| Compound | Case | Theory | Remark | Shortest hydrogen–oxygen distance, from the molecule to the surface [angstrom] | net charge of the adsorbed molecule by Bader charge analysis [e] |
|---|---|---|---|---|---|
| a-SiO2 with a surface OH coverage of 4.1 per nm² | H2 adsorbed on a full inhibitor layer of methanesulfonic acid (bound by MeSO3H + OH* → CH3SO3* + H2O; 3.4 per nm²), 1.45 nm² supercell | r2SCAN+rVV10 | one patch of a glass that a learned potential made; the slab has a lower form | 2.67 | 0.00 |